Simulation summary

Within HSE06@PBE, beta-trisilicon tetranitride (-2.4% isotropic strain within the (0001) plane) is found to have a calculated smallest valence-to-conduction band gap at the same k-point of 5.683 eV. In the lab, unstrained Si3N4 (c (cubic), Fd-3m) shows a band gap of 4.8 eV.
anhydrous sodium sulfate-V was studied in HSE06@PBE, where its calculated smallest valence-to-conduction band gap at the same k-point equals 7.391 eV.
GeHfO4 [Cmmm] was studied in GGA-PBEsol, where its calculated smallest valence-to-conduction band gap at the same k-point equals 1.398 eV.
Within r2SCAN meta-GGA, Mg2CdZnO4 [P4mm] is found to have a calculated smallest valence-to-conduction band gap at the same k-point of 2.735 eV.
Within HSE06 hybrid DFT, YScAl₂O₆ [P3̄m1] (-1.2% isotropic strain within the (101̄0) plane) is found to have a calculated smallest valence-to-conduction band gap at the same k-point of 6.071 eV.
Within HSE03, rhombohedral barium titanium oxide is found to have a calculated smallest valence-to-conduction band gap at the same k-point of 3.810 eV. Experimentally, BaTiO3 (tetragonal, P4mm) has a smallest direct gap of 3.05 eV (single crystal, 298 K, from k^2 extrapolation, optical absorption edge).
MgCd₂Zn₃O₆ [Cm] (10 GPa) was studied in HSE06@PBE, where its calculated smallest valence-to-conduction band gap at the same k-point equals 2.214 eV.
Within HSE06@PBE, Li₂TaNbO₆ [R3] (+1.5% isotropic strain within the (112̄0) plane) is found to have a calculated smallest valence-to-conduction band gap at the same k-point of 5.373 eV.
Na2PdI6 [I4/mmm] was studied in HSE06 hybrid DFT, where its calculated smallest valence-to-conduction band gap at the same k-point equals 1.123 eV.
wurtzite ZnO [P63mc] (-1.6% uniaxial strain along [1-100]) was studied in GGA-PBE, where its calculated smallest valence-to-conduction band gap at the same k-point equals 0.712 eV. Measurements on unstrained ZnO (wurtzite, P63mc) find a band gap of 3.2 eV.
Within HSE06@PBE, ordered In₀.₂₅Al₀.₇₅N [P3m1] is found to have a calculated smallest valence-to-conduction band gap at the same k-point of 2.463 eV.
Within rev-vdW-DF2, ordered GaSe₀.₅S₀.₅ [P6̄m2] (-2.4% isotropic strain within the (0001) plane) is found to have a calculated smallest valence-to-conduction band gap at the same k-point of 1.537 eV.
Within DFT-LDA, Mg₂ZrTiO₆ [P4/mmm] (input structure: Cmmm, pressure: 5 GPa) is found to have a calculated smallest valence-to-conduction band gap at the same k-point of 1.105 eV.
Within HSE06@PBE, SnOSe [Cm] (remark: doubtful: the step to a band edge, which was taken from another method's bands, may not hold here) is found to have a calculated smallest valence-to-conduction band gap at the same k-point of 0.411 eV.
Rb3Cl2I [P-6m2] (on the lattice of K3Cl2I) was studied in GW (G₀W₀@PBE), where its calculated smallest valence-to-conduction band gap at the same k-point equals 5.849 eV.
Within GGA-PBE, Sc₄In₃N₇ [R3m] is found to have a calculated smallest valence-to-conduction band gap at the same k-point of 1.399 eV.